Simulation summary

* Rb2CuCl3 in Pnma: r²SCAN+rVV10 electron effective mass along the b axis 0.34 m_e, electron effective mass me* along the c direction 0.48 m_e, me* along a 0.51 m_e
* Eu3Zn2Sb3O14 in R-3m: r2SCAN electron effective mass in the ab plane 10 m_e, electron effective mass me* along the c direction 5.8 m_e
* CsMg4P3 in P4/mmm: r²SCAN+rVV10 electron effective mass in the ab plane 0.35 m_e, electron effective mass me* along the c direction 0.42 m_e
* Cs3CaHg2F9 in P-3m1: r2SCAN electron effective mass in the ab plane 0.49 m_e, electron effective mass me* along the c direction 0.75 m_e
* Y2Pd2O5 in P42/m: r2SCAN electron effective mass in the ab plane 2.0 m_e, electron effective mass me* along the c direction 1.3 m_e
* wurtzite AlSb: r²SCAN+rVV10 electron effective mass in the ab plane 0.27 m_e, electron effective mass me* along the c direction 0.37 m_e; vs experiment: AlSb (F-43m): electron mass = 0.3 m_e (optical), electron mass = 0.3 m_e (approximate)
* Na2CaCeSe4 in P2/m: r²SCAN+rVV10 electron effective mass along the b axis 12 m_e
* Na2CeCu2Se4 in C2/m: r2SCAN electron effective mass along the b axis 9.6 m_e
* LiAlCl4 in P21/c: r2SCAN mn* at 9° to the bc-plane normal 0.45 m_e, electron m* at 9° relative to the c axis 0.53 m_e, electron effective mass along the b axis 0.55 m_e
* CsCaIBr2 in I4/mcm: r²SCAN+rVV10 electron effective mass in the ab plane 1.2 m_e, electron effective mass me* along the c direction 0.74 m_e
* S in P3221: r²SCAN+rVV10 electron effective mass in the ab plane 1.6 m_e, electron effective mass me* along the c direction 0.37 m_e
* BaSr2MgSe4 in Cmcm: r²SCAN+rVV10 me* along a 0.29 m_e, electron effective mass along the b axis 0.52 m_e, electron effective mass me* along the c direction 0.72 m_e
* Fr3TcO4 in Pmn21: r²SCAN+rVV10 me* along a 0.45 m_e, electron effective mass along the b axis 0.47 m_e, electron effective mass me* along the c direction 0.53 m_e
* Ti3NbO8 in C2/m: r²SCAN+U electron m* at 44° relative to the c axis 0.75 m_e, electron effective mass along the b axis 1.3 m_e, mn* at 44° to the bc-plane normal 2.4 m_e
* Dion–Jacobson RbCa2Ta3O10: r2SCAN electron effective mass in the ab plane 0.30 m_e
* NiMn2O8 in P-3: r²SCAN+U+rVV10 electron effective mass in the ab plane 2.1 m_e, electron effective mass me* along the c direction 1.9 m_e
* Na2CoPd2O6 in C2/m: r²SCAN+U electron effective mass along the b axis 1.5 m_e, conduction-band effective mass at 13° from the a axis 1.7 m_e, me* at 13° from the ab-plane normal 3.6 m_e
* K6AmO6 in R-3: r2SCAN electron effective mass in the ab plane 24 m_e, electron effective mass me* along the c direction 43 m_e
* Pu2O2BrCl in P4mm: r²SCAN+rVV10 electron effective mass in the ab plane 2.7 m_e, electron effective mass me* along the c direction 24 m_e
* C12H20ClN5 in P-1: r²SCAN+rVV10 electron effective mass me* (18° off the b-axis) 16 m_e, electron m* at 13° relative to the c axis 25 m_e
* Cu2Zn(SO3)2·2H2O in P21/c: r2SCAN mn* at 15° to the bc-plane normal 1.1 m_e, electron effective mass along the b axis 1.2 m_e, electron m* at 15° relative to the c axis 1.7 m_e
* Tl4Tb3YS8 in R-3m: r²SCAN+rVV10 electron effective mass in the ab plane 1.3 m_e, electron effective mass me* along the c direction 0.80 m_e
* Cs2Pb2TeS2 in C2/m: r²SCAN+rVV10 electron effective mass at 25° from [101] 0.37 m_e, electron effective mass along the b axis 0.44 m_e, electron effective mass at 5° from [10−1] 1.2 m_e
* Fr2Zn3F8 in C2/m: r2SCAN electron effective mass along the b axis 0.41 m_e, electron effective mass me* along the c direction 0.43 m_e, conduction-band effective mass along the bc-plane normal 0.51 m_e
* C2H8N2O3 in Pna21: r²SCAN+rVV10 electron effective mass me* along the c direction 10 m_e, me* along a 26 m_e
* Ca2AlNbO6 in I4/m: r2SCAN electron effective mass in the ab plane 1.9 m_e, electron effective mass me* along the c direction 1.1 m_e
* Li3NiOF3 in P4/mmm: r²SCAN+U electron effective mass in the ab plane 14 m_e, electron effective mass me* along the c direction 21 m_e
* RbSeS2 in P1: r²SCAN+rVV10 electron effective mass at 6° from [10−1] 0.40 m_e, electron effective mass at 12° from [101] 2.2 m_e, effective mass of electrons (10° from the normal to the a–c plane) 2.2 m_e
* YbBiBr6 in R3: r²SCAN+rVV10 electron effective mass in the ab plane 47 m_e, electron effective mass me* along the c direction 12 m_e
* RbNaSe3 in Cmc21: r²SCAN+rVV10 me* along a 0.30 m_e, electron effective mass me* along the c direction 0.53 m_e, electron effective mass along the b axis 10 m_e
* Na2NiOsO6 in P21/c: r²SCAN+U mn* at 11° to the bc-plane normal 1.8 m_e, electron effective mass along the b axis 2.6 m_e, electron m* at 11° relative to the c axis 6.4 m_e
* C38H28N2O8 in P-1: r²SCAN+rVV10 conduction-band effective mass at 4° from the a axis 2.7 m_e, effective mass of electrons (10° from the normal to the a–c plane) 6.8 m_e